When the gas-phase reaction of Si(NH2) with a free electron to produce Si and the NH2⁻ anion is calculated with PBE0-D3(BJ)//ωB97X-D3(BJ) (remark: not checked against measurements), the thermochemical threshold energy at 0 K is 3.80 eV. We ran ωB97M-V//ωB97X-D3(BJ) on gaseous PtO2 (name: platinum dioxide) (remark: not checked against measurements; unsure, as CCSD(T) disagrees) and found that its vertical electron affinity is 2.77 eV and its adiabatic electron affinity is 2.98 eV. We ran PBEsol on r2SCAN+rVV10 geometries on a free-standing (100) film of 8 cation layers cut from tetragonal (P42/nmc) HfO2 (indexed on a 3.6 × 3.6 × 5.2 Å cell, with 3 × (O replaced by 2 F) on each face per 37 Å² cell) (remark: not checked against measurements; it may have no barrier to the lower form; only metastable) and found that its surface energy (mean of both faces, relative to the crystal and free HF and H2O at 0 K) is -0.7 J/m², its energy relative to the bulk monoclinic (P21/c) phase and free HF and H2O at 0 K is -74.9 meV per cation and its magnitude of the difference between its faces' vacuum levels is 0.16 eV. We ran a mean-field microkinetic model on rev-vdW-DF2 (worse than guessing on published processes) on the thermal ALD cycle W(CO)6 → purge → Si2H6 → purge for WSi2 on Si-terminated WSi2(112) of the tetragonal phase (doses: 10 Pa for 2 s then 100 Pa for 10 s, with 5 s purges) (remark: this model missed its lab check; growth from the precursor alone may be false; the model has no sink for the precursor's carbon, so any that stays limits growth; saturation is unsure, as dense layers rebuild the surface; no growth of WSi2, with solid SiC favoured; that may be false, as this functional puts deposition too far uphill) and found that its net Si growth per cycle (100 °C) is 0.00 atoms/nm², its net W growth per cycle (100 °C) is 0.00 atoms/nm², its net Si growth per cycle (200 °C) is 0.023 atoms/nm² and its net W growth per cycle (200 °C) is 0.012 atoms/nm². We ran r2SCAN-D4//ωB97X-D3(BJ) on electron-impact ion-pair formation from gas-phase IrF2Cl giving IrFCl⁺ and F⁻ (remark: not checked against measurements) and found that its thermochemical threshold energy at 0 K is 10.23 eV. When an O atom (neighbours In at 2.10 Å (which has 5 O), Zn at 2.13 Å (4 O), In at 2.13 Å (6 O), In at 2.17 Å (5 O)) in amorphous InGaZnO_x (In/Ga/Zn molar ratio 4/2/3) (defect-free, quenched sample 3) is calculated with LAK ΔSCF on r2SCAN geometries (remark: not checked against measurements; a learned potential made the glass), the core-level O 1s binding-energy shift (relative to its element's mean in the defect-free film) is -0.11 eV. We ran HSE06 + transition-state theory with a kT/h prefactor on a regular Ga-O bond near the interface of Al2O3 on Ga-terminated GaAs(001) (0.6 Å into the amorphous Al2O3 from interface 1, the upper cation-terminated (001) face of GaAs against Al2O3, total charge 0, reaction: Ga-O + H2 → Ga-H + H-O) (remark: one path at one site in one model; not checked against measurements) and found that its log10 of the zero-point-corrected forward rate per second (at 125 °C) is 1.0, its log10 of the zero-point-corrected forward rate per second (at 400 °C) is 6.1, its log10 of the zero-point-corrected reverse rate per second (at 125 °C) is 7.9 and its log10 of the zero-point-corrected reverse rate per second (at 400 °C) is 10.2. When the recoil ejection of CH3 from the surface of Si(111), with one CH3 on each top Si atom (kick along the outward normal to the group CH3 as a whole, which has 1 C-Si bond to the surface and whose C lies 0.40 Å below the highest atom, 1.15 nm² cell at 0 K) is calculated with r2SCAN meta-GGA (remark: Bader's method divides the host's own bonds unreliably), the mean Bader charge of the Si bonded to it (before the kick) is 0.59 e.